Simulation summary

diffusion Monte Carlo on cohesion (with LDA's fixed nodes) run on K2B2S7 [C2/c, No. 15] finished: DMC atomization energy per atom = 3.90 eV/atom
diffusion Monte Carlo on cohesion (with LDA's fixed nodes) run on Be2SrN2 [I4/mcm, No. 140] finished: DMC atomization energy per atom = 4.82 eV/atom
diffusion Monte Carlo on cohesion (with LDA's fixed nodes) run on cubic barium metastannate [Pm-3m, No. 221] finished: DMC atomization energy per atom = 5.24 eV/atom
diffusion Monte Carlo on cohesion (with LDA's fixed nodes) run on Mg3TeSe2 [Cc, No. 9] finished: DMC atomization energy per atom = 3.43 eV/atom